Simulation summary

When YLaCs$_2$Se$_4$ (space group P2/m, #10) is calculated with r²SCAN+rVV10, the energy separation between the two highest valence bands is 0.00 eV.

When CaZr(SO4)3 (space group R3c) is calculated with DFT-r2SCAN, the energy separation between the two highest valence bands is 0.00 eV.

We ran r²SCAN+rVV10 on CaTl$_3$Na$_3$Br$_8$ (space group R$\bar{3}$m, #166) and found that its energy separation between the two highest valence bands is 0.38 eV.

When TiZr$_2$Ba$_3$O$_9$ (space group P$\bar{3}$m1, #164) is calculated with DFT-r2SCAN, the energy separation between the two highest valence bands is 0.00 eV.

We ran DFT-r2SCAN on CrInO$_4$F (space group C2/m, #12) and found that its energy separation between the two highest valence bands is 0.04 eV.

When CaMg5Bi4 (space group P-3m1) is calculated with r²SCAN+rVV10, the energy separation between the two highest valence bands is 0.13 eV.

When LiPO$_2$F$_2$ (space group C2/c, #15) is calculated with DFT-r2SCAN, the energy separation between the two highest valence bands is 0.00 eV.

We ran DFT-r2SCAN on ThCe$_3$O$_8$ (space group Pm$\bar{3}$m, #221) and found that its energy separation between the two highest valence bands is 0.23 eV.

We ran r²SCAN+rVV10 on TmPm$_3$Rb$_4$S$_8$ (space group R$\bar{3}$m, #166) and found that its energy separation between the two highest valence bands is 0.00 eV.

We ran DFT-r2SCAN on La2PtO4 (space group Cmce) and found that its energy separation between the two highest valence bands is 0.00 eV.

When Pb$_2$RbCs$_2$Cl$_7$ (space group I4/mmm, #139) is calculated with r²SCAN+rVV10, the energy separation between the two highest valence bands is 0.29 eV.

When CaGeO$_4$H$_2$ (space group Cc, #9) is calculated with DFT-r2SCAN, the energy separation between the two highest valence bands is 0.16 eV.

When orthorhombic-I HfO2 (space group Pbca) is calculated with DFT-r2SCAN, the energy separation between the two highest valence bands is 0.00 eV.

When SrRhCuH6 (space group P312) is calculated with DFT-r2SCAN, the energy separation between the two highest valence bands is 0.00 eV.

We ran r²SCAN+rVV10 on RbAgZrTe3 (space group P21/m) and found that its energy separation between the two highest valence bands is 0.22 eV.

We ran r²SCAN+rVV10 on Rb2AuBr7 (space group I4/mmm) and found that its energy separation between the two highest valence bands is 0.00 eV.

We ran DFT-r2SCAN on ilmenite-type LiAsO$_3$ and found that its energy separation between the two highest valence bands is 0.01 eV.

When K2N2Se (space group C2/c) is calculated with r²SCAN+rVV10, the energy separation between the two highest valence bands is 0.00 eV.

We ran DFT-r2SCAN on Ba(BrO$_3$)$_2$·H$_2$O (space group C2/c, #15) and found that its energy separation between the two highest valence bands is 0.00 eV.

We ran r²SCAN+rVV10 on Hg$_2$BaRb$_2$Se$_4$ (space group C2/m, #12) and found that its energy separation between the two highest valence bands is 0.00 eV.

When Cu$_2$CeBaCl$_8$ (space group P$\bar{3}$, #147) is calculated with r²SCAN+rVV10, the energy separation between the two highest valence bands is 0.00 eV.

We ran DFT-r2SCAN on rhombohedral TlCO3 (space group R-3) and found that its energy separation between the two highest valence bands is 0.09 eV.

When NaCeON (space group R-3m) is calculated with DFT-r2SCAN, the energy separation between the two highest valence bands is 1.06 eV.

When GaInZnSe$_3$S (space group P1, #1) is calculated with r²SCAN+rVV10, the energy separation between the two highest valence bands is 0.00 eV.

When Pb$_2$UO$_{10}$P$_2$ (space group P$\bar{1}$, #2) is calculated with DFT-r2SCAN, the energy separation between the two highest valence bands is 0.11 eV.

When Nd$_2$V$_2$O$_4$(SeO$_3$)$_4$·H$_2$O (space group C2/c, #15) is calculated with DFT-r2SCAN, the energy separation between the two highest valence bands is 0.00 eV.

We ran DFT-r2SCAN on BaZnH4 (space group I41/amd) and found that its energy separation between the two highest valence bands is 1.10 eV.

When BaSnF4 (space group P4/nmm) is calculated with r²SCAN+rVV10, the energy separation between the two highest valence bands is 0.19 eV.

When Na4BrCl3 (space group Pm-3m) is calculated with DFT-r2SCAN, the energy separation between the two highest valence bands is 0.00 eV.

When SnAlCuSe$_4$ (space group Imma, #74) is calculated with DFT-r2SCAN, the energy separation between the two highest valence bands is 0.01 eV.

We ran r²SCAN+rVV10 on RaMg2Bi2 (space group P-3m1) and found that its energy separation between the two highest valence bands is 0.00 eV.

When Ta2Pt3S8 (space group Pbam) is calculated with DFT-r2SCAN, the energy separation between the two highest valence bands is 0.00 eV.